DFT results

1. the gas-phase dissociation WO2(OH)⁺ → WO(OH)⁺ + O: ωB97M-V//ωB97X-D3(BJ) (remark: not checked against measurements) ΔE_diss(0 K) 5.98 eV
2. baddeleyite (ZrO2), Pd replacing Zr: DD-RSH-CAM (remark: less sure for a partly filled d or f shell) ε(0/1-) − E_v 2.56 eV, E_c − ε(0/1-) 3.73 eV, ε(1-/2-) − E_v 2.92 eV, E_c − ε(1-/2-) 3.36 eV, ε(2-/3-) − E_v 4.67 eV, E_c − ε(2-/3-) 1.62 eV
3. otherwise H-terminated Si(001)-(2×1), reaction Ge2H6(g) → GeH3* + GeH3* (dissociative adsorption; GeH3 goes to the Si atom and GeH3 to the Sb atom) at the two atoms of one dimer (bare Si and bare Sb), 2.36 nm² simulation cell: rev-vdW-DF2//r2SCAN+rVV10 (remark: not checked against measurements; other bonds change too; the surface rearranged as it relaxed) reaction energy relative to the separated reactants -0.46 eV
4. zinc-blende BAs, vacant B site, ground-state structure at each charge state q: DFT-r2SCAN (remark: the spin is unsure; not checked against measurements) isotropic elastic dipole in charge state 0 (positive for lattice expansion) -0.4 eV
5. Mo lattice-matched in-plane to an Zn(0001) substrate: r2SCAN+rVV10 (remark: this method missed its lab check on wetting) energy cost per film atom of growing monolayer 1 from strain-free bulk metal (negative when wetting is favoured) 1.46 eV, layer 2 addition energy per atom, relative to the equilibrium bulk metal 0.64 eV, layer 3 addition energy per atom, relative to the equilibrium bulk metal 0.67 eV, Δγ = (E_ML/sub − E_sub − N E_bulk)/A 4.00 J m-2, monolayer binding energy per adatom, relative to atoms in vacuum, for the first ML (> 0 if bound) 4.53 eV, overlayer-to-subsurface energy difference per atom, E_sub − E_surf, for the first ML capped by one substrate layer -0.56 eV
6. bare Ru(0001) slab, reaction [C4H7O]* + Ru(EtCp)(dmpd) → dmpd* + [C4H7O]Ru(EtCp)* (Ru(EtCp)(dmpd) = (2,4-dimethylpentadienyl)(ethylcyclopentadienyl)ruthenium) at a full inhibitor layer of butanal (bound by butanal → C4H7O* + ½ H2; 3.8 per nm²), 1.57 nm² periodic slab model: optB88-vdW//r2SCAN+rVV10 (remark: not checked against measurements; from a constrained structure, not a true saddle) TS energy relative to separated reactants 4.55 eV, activation energy E_a referenced to the adsorbed state 5.40 eV
7. reaction TiCl4* + Si* → TiCl3* + SiCl* on Si-terminated C54-TiSi2(111): harmonic transition-state theory on RPBE//rev-vdW-DF2 lg(k_rev/s⁻¹) at 300 °C, site-normalised, unit coverages 3.3
8. reaction MoOCl4(g) + 6 SiHCl3(g) + H2(g) → MoSi2(s) + 4 SiCl4(g) + 6 HCl(g) + H2O(g): ωB97M(2) with measured sublimation enthalpies and rev-vdW-DF2's formation energy of the solid (remark: the same calculation in ωB97M-V missed its lab check) ΔH_298K for the reaction -0.42 eV
9. an O vacancy holding one H in amorphous In-Ga-Zn oxide (In:Ga:Zn = 3:1:2): HSE06 (relaxed in HSE06) (remark: a learned potential made the glass; not checked against measurements) standard deviation over sites of the reaction energy per H for filling the vacancy from H2 gas, charge state 0 empty and +1 filled, Fermi level at the CBM 0.47 eV, standard deviation over sites of the reaction energy per H for filling the vacancy from H2 gas, charge state +2 empty and +1 filled, Fermi level at the CBM 0.45 eV
10. amorphous InGaZnO4 of low density (5.24 g/cm³), O atom (bonded to 2 In and 1 Ga; 3.94 Å from the defect) at an O vacancy (charge 0; the missing O was bonded to 1 In and 3 Zn; nearest metals Zn at 1.8 Å, In at 1.9 Å, Zn at 2.3 Å and Zn at 2.7 Å): LAK on r2SCAN geometries (remark: such values missed their lab check; a learned potential made the glass) ¹⁷O NMR quadrupolar coupling parameter C_Q 2.81 MHz
11. ZnO, Au replacing Zn, charge 0, spin 1/2, about Cs symmetry, nucleus: Au with 3 O at 2.04 to 2.25 Å, part of the defect and with the most spin: DFT-HSE06 (remark: transition-metal guests' couplings missed their lab check; the orbital term is left out, and may be large) A(¹⁹⁷Au) principal value (smallest in magnitude) 124 MHz, intermediate-magnitude principal value of the ¹⁹⁷Au hyperfine tensor 175 MHz, largest-magnitude principal value of the ¹⁹⁷Au hyperfine tensor 186 MHz, core-polarization part of the isotropic ¹⁹⁷Au hyperfine coupling -68.1 MHz
12. W_n cluster (n = 3) adsorbed on a 1T-phase HfS2 monolayer, most stable structure located, not reacted with the substrate: r2SCAN+rVV10 (remark: this method missed its lab check; rests on an intact structure that is metastable against reacting with the surface) average adatom–adatom binding energy per atom of the cluster, isolated-adatom reference (positive = attractive) 0.25 eV, energy cost of splitting off one atom as an isolated adatom 1.50 eV, E_form per atom (vs. bulk metal) 3.77 eV, binding energy per atom relative to free atoms (positive = bound) 4.58 eV
13. vacant Si site near the interface between a SiO2 overlayer and Si0.75Ge0.25(001) constrained to the in-plane lattice of Si, 2.0 Å into the Si0.75Ge0.25 from interface 2, at a site bonded to 4 Si, Fermi level at the VBM of Si0.75Ge0.25, against Si: HISS (remark: one site in one model; includes a wider rearrangement of the stack; not converged with the cell's size; not checked against measurements) defect formation energy E_f for q = +2 3.90 eV
14. gas-phase reaction MoOCl4 + SiF(OSiH3)3 → MoOCl3F + SiCl(OSiH3)3, second reactant: a molecular model of a fluoride; surface modeled: silica: ωB97X-D3(BJ) Δ‡S at 298 K and 1 bar (singlet PES, referenced to separated reactants) -203.3 J/(mol K), ZPE correction to the singlet barrier height measured from the isolated reactants 2.6 kJ mol⁻¹
15. tetragonal (P42/nmc) Hf0.5Zr0.5O2 with La on 12.5% of the cation sites and Ta on 12.5% of the cation sites, stress-free, one quasi-random Hf12Zr12La4Ta4O64 cell: DFT-r2SCAN (remark: the same calculation in r2SCAN+rVV10 missed its lab check; the tetragonal cell is distorted, and is tetragonal only on average) mean static relative permittivity at constant strain 30.1, smallest principal value of ε_r^S (static) 20.6, intermediate principal static dielectric constant at constant strain 32.2, largest principal static relative permittivity ε^S 37.5
16. monoclinic HfO2 (space group P21/c), N on O's site, on the O site with 3 Hf neighbours at a mean 2.08 Å, net spin 1 μB at charge 0 and 0 μB at charge -1, in a metastable form at charge -1: DFT-r2SCAN (remark: one charge is never the lowest (negative U); such energies were too low in their lab check) E_em^vert (e⁻ capture, initial q = 0) 2.07 eV, E_opt (vertical), electron photoionization to the conduction band from charge -1 4.19 eV
17. ZrCp(NMe2)3 adsorbed on bare NiSi(010), in the setting Pnma, whose b is the shortest axis, non-dissociative adsorption, θ = 0.44 nm⁻²: r2SCAN+rVV10 (remark: the thin slab distorts; the surface is metastable, as it has a lower form) surface preparation energy (distortion to the adsorption geometry) 0.56 eV, adsorbate contribution to the deformation energy 1.22 eV, interaction energy of the strained adsorbate and surface in the distortion/interaction analysis -4.42 eV, non-local dispersion part of the adsorption energy -1.12 eV
18. gaseous Mo(C4H6)⁺, cation of: (butadiene)molybdenum: ωB97M-V//ωB97X-D3(BJ) ground-state 2S + 1 value 4
19. gaseous AlH(NH2)⁻, singlet, anion of: amidohydridoaluminium: ωB97X-D3(BJ) stockholder (Hirshfeld) charge on Al -0.36 e, Hirshfeld partial charge on the terminal hydrogen bound to the central aluminum -0.28 e, Hirshfeld charge of the amido ligand -0.36 e
20. CH3C(C)CH2(ad) → CH2C(C)CH2(ad) + H(ad) on β-Mo2N(001) (Mo/N-terminated): optB88-vdW//rev-vdW-DF2 (remark: not checked against measurements) reaction energy relative to isolated adsorbed species, without coadsorbate interactions -0.45 eV
21. amorphous Al2O3 with 7.2 OH/nm², reaction HfCpCl3 → Hf(C5H5)Cl2* + Cl* (with one of the surface's OH pulled off it and onto the Hf in the product's settled form; HfCpCl3 = trichloro(cyclopentadienyl)hafnium), 1.11 nm² periodic slab model: rev-vdW-DF2//r2SCAN+rVV10 (remark: r2SCAN+rVV10 missed its lab check on barriers; one patch of a glass that a learned potential made; other bonds change too; the saddle may be that of another motion; the slab has a lower form) TS energy relative to separated reactants -0.65 eV
22. Heusler Ni2NbAl: RPBE (remark: not checked against measurements; the lattice has imaginary phonons at 295 K in one or more functionals) ballistic conductance per unit area across the (001) plane 0.549 ×10¹⁵ S/m², ballistic conductance per unit area across the (110) plane 0.576 ×10¹⁵ S/m², ballistic conductance per unit area across the (111) plane 0.599 ×10¹⁵ S/m², average Sharvin conductance per unit area over all plane orientations 0.577 ×10¹⁵ S/m²
23. As_2O≡Ga• centre near the interface of Al2O3 on Ga-terminated GaAs(001), 0.8 Å into the GaAs from interface 1, the upper cation-terminated (001) face of GaAs against Al2O3, total charge 0, reaction: Ga• + HF → Ga-F + H: r2SCAN+rVV10 (remark: one path at one site in one model; the released atom ends up bonded, not free; not checked against measurements) energy of the transition state with respect to the neutral dangling bond plus free HF -0.30 eV, total-energy change from separated reactants to separated products -0.06 eV
24. Si (space group Fd-3m), recoiling Si atom, bonded to 4 Si, 144-atom cell at 0 K, kicked along [0.78 0.26 1], 25° from pointing at a bonded neighbour, on a line that passes 0.9 Å from the Si atom 3.7 Å ahead, one trajectory after a recoil of 20.6 eV: r2SCAN molecular dynamics displacement of the primary knock-on atom from its lattice site at 37.51 fs 2.44 Å, displacement of the primary knock-on atom from its lattice site at 55.03 fs 2.88 Å, displacement of the primary knock-on atom from its lattice site at 81.7 fs 3.02 Å
25. an isolated pair of neutral C and Nb atoms, lowest electronic state found, spin-unrestricted: scalar-relativistic LDA (remark: unlike r2SCAN's) net number of unpaired spins at a separation of 0.4 Å 1, net number of unpaired spins at a separation of 0.45 Å 1, net number of unpaired spins at a separation of 0.5 Å 1
26. polar dissociation of an isolated GeF3I molecule to GeF3⁻ and I⁺ by electron impact: r2SCAN-D4//ωB97X-D3(BJ) (remark: not checked against measurements) thermochemical threshold at 0 K 9.46 eV
27. Al0.67Sc0.33N:Zn (rock salt, 6.25 cation% Zn, 2.08% of N sites vacant for charge compensation), 0 GPa, Al29Sc16Zn3N47 quasirandom supercell, single configuration: HSE06 on r2SCAN+rVV10 geometries (remark: this method missed its lab check) theoretical band gap (counting any defect levels) 1.83 eV
28. 3C-SiC (space group F-43m), W on Si's site: DFT-HSE06 (remark: spin-orbit coupling matters here, and is left out; less sure for a partly filled d or f shell) ε(2+/1+) − E_v 1.12 eV, E_c − ε(2+/1+) 1.11 eV, ε(1+/0) − E_v 1.78 eV, E_c − ε(1+/0) 0.45 eV; vs measured: SiC (4H, P63mc): defect level below the conduction band = 1.45 eV (for W, deep donor (+/0), approximate optical photoionization threshold, photo-induced absorption threshold)
29. monoclinic (P21/c) Hf0.5Zr0.5O2 with Gd on 3.12% of the cation sites and Ta on 3.12% of the cation sites, stress-free, one quasi-random Hf15Zr15GdTaO64 cell: HSE06 on r2SCAN+rVV10 geometries (remark: not checked against measurements; 4f levels left out) theoretical band gap (counting any defect levels) 5.23 eV
30. the gas-phase reaction RuH2(CO)4 → Ru(CO)4 + H2: PBE0-D3(BJ) (remark: not checked against measurements) ΔH_rxn at 298 K 105.9 kJ mol⁻¹, entropy of reaction, ΔS_rxn (T = 298 K, P = 1 bar) 125 J/(mol K)
31. GaTa4Se8 (space group #216): DFT-r2SCAN cell parameter a 10.445 Å; vs measured: a = 10.385 Å (cubic lacunar spinel, polycrystal, 298 K, X-ray diffraction)
32. HfF4(100), reaction Hf* + 4 F* + Hhfac(g) → Hf vacancy + HfF3(hfac)(g) + HF(g) at a top Hf atom (originally bonded to 6 F), in-plane supercell area: 1.52 nm2: r2SCAN+rVV10 (remark: this method missed its lab check on which materials etch) overall ΔE per removed atom 3.51 eV